Computed values

PBEsol gives HfWNbC3 (space group P3m1) an electronic density of states near the Fermi level (within about 0.2 eV) of 0.356 states/eV per atom.